Computed values

[r2SCAN+rVV10] NH2/H-terminated AlN(10-10) (one NH2 on each surface Al, one H on each surface N), band of the bend of NH bonded to three Al (the lower in wavenumber of 2 such; one mode per cell) at the reacting site before the step N-H* + Hf(NEtMe)4 → N-Hf(NEtMe)3* + HNEtMe, 0.9 nm² supercell: harm. freq. = 953 cm-1, harmonic wavenumber with deuterium substituted for hydrogen = 769 cm-1
[RPBE at r2SCAN's lattice] alpha-aluminum oxide [R-3c], C substituting for Al complexed with Hf substituting for Al (C_{Al}–Hf_{Al}), charge +2, C3 symmetry, local vibrational mode: the highest of 2, 2-fold degenerate (remark: its lab check passed, but had no case like this): harm. freq. = 1381 cm-1
[DFT (PBEsol)] α-cristobalite SiO2(101) slab bearing 4.9 NH2 per square nanometer of surface, band of the antisymmetric Si-C stretch of CH3 bonded to Si (mixed with the rock of CH3 bonded to Si; motion of the slab's own bonds; the lower in wavenumber of 2 such; one mode per cell) at the reacting site after the step N-H* + SiMe3(NMe2) → N-SiMe3* + HNMe2, 1.6 nm² supercell (remark: such values missed their lab check in r2SCAN+rVV10; one of several forms of this termination; the product may have lower forms; less sure, as it couples to atoms that were held): harm. freq. = 667 cm-1
[DFT (PBEsol)] hydroxylated m-HfO2(-111) (2.3 terminal OH and 2.3 μ-OH per nm²), band of the Hf-O stretch of OH bonded to Hf (mixed with the torsion of OH bonded to Hf; one mode per cell) at the reacting site before the step OH* + EtSH → SEt* + H2O, 1.3 nm² supercell (remark: such values missed their lab check in r2SCAN+rVV10): harm. freq. = 508 cm-1
[r2SCAN+rVV10] Si(111), with one H on each top Si atom, band of the bend of SiH bonded to three Si (8 modes per cell) at the reacting site before the step Si-H* + MoO2Cl2 → Si-MoO2Cl* + HCl, 1.2 nm² cell: intensity-weighted band centre (harmonic) = 626 cm-1, harmonic wavenumber with deuterium substituted for hydrogen = 466 cm-1
[r2SCAN+rVV10] β-Si3N4(0001) with surface densities of 6.0 nm⁻² for NH2 and 6.0 nm⁻² for NH, band of the antisymmetric Si-N stretch of NH bonded to two Si (mixed with the bend of NH bonded to two Si; one mode per cell) at the reacting site after the step N-H* + MoF6 → N-MoF5* + HF, 1.5 nm² supercell (remark: such values missed their lab check in r2SCAN+rVV10; the product may have lower forms; less sure, as it couples to atoms that were held): harm. freq. = 942 cm-1
[r2SCAN+rVV10] chlorine-terminated Si0.5Ge0.5(100) (2×1 reconstruction, one chlorine atom at each end of every dimer), band of the Ge-Cl stretch of Cl bonded to Ge (4 modes per cell), 1.2 nm² supercell (remark: one random arrangement of the alloy): intensity-weighted band centre (harmonic) = 402 cm-1
[PBEsol at r2SCAN's lattice] hexagonal gallium nitride, Zn substituting for Ga complexed with an interstitial H atom (Zn_{Ga}–H_{i}), charge 0, C3v symmetry, local vibrational mode: the 3rd highest of 3, mostly of atoms other than the defect's H, in a phonon gap (remark: its lab check passed, but had no case like this): harm. freq. = 493 cm-1
[RPBE at r2SCAN's lattice] hafnon (hafnium silicate), O monovacancy complexed with an interstitial H atom (V_{O}–H_{i}), charge -3, C1 symmetry, local vibrational mode: the highest of 2, mainly a stretch of Hf-H: harm. freq. = 1644 cm-1
[DFT (PBEsol)] hydroxylated bixbyite In2O3(111), with 3.4 bridging OH per nm², band of the bend of OH bonded to Hf and In (the higher in wavenumber of 2 such; one mode per cell) at the reacting site after the step O-H* + HfCl4 → O-HfCl3* + HCl, 1.8 nm² cell (remark: such values missed their lab check in r2SCAN+rVV10; the product may have lower forms): harm. freq. = 815 cm-1
[DFT (PBEsol)] (110)-oriented germanium with hydrogen surface termination outside the reaction site, band of the symmetric Ge-H stretch of GeH3 bonded to Ge (one mode per cell) at the reacting site after the step GeH4(g) → GeH3* + H* (at two bonded surface atoms (bare Ge and bare Ge)), 1.4 nm² supercell (remark: the product may have lower forms): harm. freq. = 2047 cm-1
[RPBE at r2SCAN's lattice] 4H-silicon carbide [P63mc], S substituting for C complexed with an interstitial H atom (S_{C}–H_{i}), 4H polytype, charge +1, Cs symmetry, local vibrational mode: the 3rd highest of 3: harm. freq. = 1278 cm-1
[RPBE] 2H-tungsten disulfide [P63/mmc], interstitial H atom (H_{i}), 2H polytype, at the measured lattice, charge +1, D3h symmetry, local vibrational mode: the 2nd highest of 3: harm. freq. = 659 cm-1
[ωB97X-D3(BJ)] gaseous ZnFBr, name: bromofluorozinc: ω_1 (harmonic, 4 modes in ascending order) = 125 cm-1, ω_2 (harmonic, 4 modes in ascending order) = 126 cm-1, ω_3 (harmonic, 4 modes in ascending order) = 311 cm-1, ω_4 (harmonic, 4 modes in ascending order) = 688 cm-1